Calculated properties

Compound & Space group & System & Theory & Remark & Result \\
\hline
RbScIn$_{2}$Cl$_{6}$ & R3, rhombohedral & - & PBEsol & - & theoretical band gap E$_{g}$ 2.8 eV \\
CdCo$_{2}$O$_{3}$ & P3m1, trigonal & - & r2SCAN & not the ground state & lowest optical-branch frequency at the BZ center (negative for an imaginary mode) 41.78 cm⁻¹ \\
InGa3Sb3As & Pmm2 & -0.75% uniaxial strain along [100] & MACE-MPA-0 (machine-learned potential) & without LO-TO splitting & top zone-centre optical mode 219 cm⁻¹ \\
Cu$_{2}$SiS$_{3}$ & Cmc2$_{1}$, orthorhombic & +1% uniaxial strain along [100] & B3LYP & - & average volume per atom 19 Å³/atom \\
HfSeH$_{2}$ & I4mm, tetragonal & - & PET-OMat-S (machine-learned potential) & - & shear modulus (VRH average) 67.32 GPa; VRH Young's modulus 160.0 GPa; elastic constant C$_{11}$ 253.2 GPa; elastic constant C$_{12}$ 8.29 GPa; elastic constant C$_{13}$ 32.61 GPa; elastic constant C$_{33}$ 137.0 GPa \\
ordered HfTa$_{0.5}$Nb$_{0.5}$C$_{2}$ & I4/mmm, tetragonal & - & PBEsol+DMFT & - & max. long-lived d moment (PM state) 0.078 Bohr magnetons; largest unscreened (instantaneous) d-shell local moment 1.650 Bohr magnetons; quasiparticle mass enhancement 1.024 \\
ScSF & P4/nmm, tetragonal & on the lattice of YSF & r2SCAN & - & mean nearest-neighbour distance 2.562 Å; ⟨d$_{NN}$⟩ (Sc site, 4-fold coordination) 2.433 Å \\
GaAlB2N4 & Amm2 & -2.25% biaxial strain in the (001) plane, other dimensions held & PET-OMat-S (machine-learned potential) & - & lowest optical-branch frequency at the BZ center (negative for an imaginary mode) 187.2 cm⁻¹ \\
BaSrCa2Sb2O & I4mm & - & r2SCAN & - & CBM effective mass 0.21 m₀ \\
KBrF$_{2}$ & C2/m, monoclinic & - & HISS & - & theoretical band gap E$_{g}$ 5.3 eV \\
Hf$_{3}$Zn$_{2}$Ga & P-3m1, trigonal & - & r2SCAN+SOC & - & formation energy -0.3 eV atom⁻¹ \\
K2TlPO4 & Imm2 & - & r2SCAN+D3(BJ)-ATM & doubtful & CBM effective mass 1.12 m₀ \\